DFT results

At the DFT-r2SCAN level, DyPS₄ (space group I4₁/acd) shows a second-order elastic constant C11 of 67.7 GPa, a second-order elastic constant C12 of 32.6 GPa, a second-order elastic constant C13 of 28.3 GPa, a second-order elastic constant C33 of 102 GPa, a second-order elastic constant C44 of 27.8 GPa and a second-order elastic constant C66 of 26.1 GPa.

At the DFT-r2SCAN level, La₂Ni₅Cu₅ (space group Pmmm) shows a volume-normalized absorption cross section of a small nanosphere in water (400–700 nm) of 18 μm²/μm³ and a volume-normalized absorption cross section of a small nanosphere in water (700–1350 nm) of 3.8 μm²/μm³.

According to DFT-r2SCAN, HfCoCuGa (space group F4̄3m) has a mean atomic volume of 14.2 A^3/atom.

According to r2SCAN+rVV10, Ce₄C₂IBr₄ (space group C2/m) has a magnetization M of 0.03 μB/atom.

At the r2SCAN+rVV10 level, Sr6Te3Se2S (space group C2/m) shows a Se-site V_zz of -2.45 ×10²¹ V/m², a selenium electric field gradient (EFG) asymmetry parameter of 0.28, a S-site V_zz of -1.05 ×10²¹ V/m², a sulfur electric field gradient (EFG) asymmetry parameter of 0.61, a size of the S NMR quadrupolar coupling C_Q of 1.76 MHz and a highest NQR transition frequency for S of 0.936 MHz.

At the DFT-r2SCAN level, BaMgAl (space group C2/m) shows a mean Bader basin volume V_Bader of Ba of 34.5 Å^3, a mean Bader basin volume V_Bader of Mg of 26.9 Å^3 and a mean Bader basin volume V_Bader of Al of 40.7 Å^3.

According to DFT-r2SCAN, YMgSi₂ (space group I4₁/amd) has an Y 4d PDOS per atom integrated over occupied states of 2.3, a normalized first moment of the occupied Y 4d projected density of states about E_F of -2.70 eV, a Si 3p PDOS per atom integrated over occupied states of 3.3 and a normalized first moment of the occupied Si 3p projected density of states about E_F of -3.81 eV.

At the DFT-r2SCAN level, CaCu₈Zn₃ (space group P3m1) shows a density of states at the Fermi energy of 0.32 per eV per atom.

At the DFT-r2SCAN level, Ca₂YPd₃ (space group Cmmm) shows a real permittivity ε′ at 633 nm of -10 and an Im(ε) at 633 nm of 8.5.

According to DFT-r2SCAN, Mg17GaAl11 (space group Cm) has a density of states at the Fermi energy of 0.32 per eV per atom.

According to r2SCAN+U, LaYNpO₆ (space group P3̄1c) has a magnetization M of 0.11 μB/atom.

At the DFT-r2SCAN level, Pt₄Cu₃Si (space group I4/mmm) shows a Si-site V_zz of -0.74 ×10²¹ V/m² and a silicon electric field gradient (EFG) asymmetry parameter of 0.00.